- chalcopyrite SnMgSb2, H in an interstitial position (H_{i}): r²SCAN+rVV10 with HSE06 band edges (remark: further charges may be stable) E(1+/1-) - E_VBM 0.64 eV, E_CBM - E(1+/1-) 0.39 eV
- LaBa4O5 [I4], (101) surface plane, terminated by a half layer of O over Ba, O, Ba and O and, on the other side, terminated by a half layer of O over Ba and O: DFT-r2SCAN mean specific surface energy 0.53 J/m^2, average isotropic surface stress (positive = tensile) 0.2 N/m
- GaN, interstitial Zn diffusion, wurtzite, doubly positive: RPA+ on r²SCAN's orbitals (remark: this method missed its lab check) ΔE_m for migration in the (0 0 1) plane 1.23 eV
- rock-salt YTe, (100) surface plane, terminated by YTe over YTe: r²SCAN+rVV10 vertical relaxation of surface yttrium (negative towards the centre of the slab) -0.19 angstrom, vertical relaxation of surface tellurium (negative towards the centre of the slab) 0.51 angstrom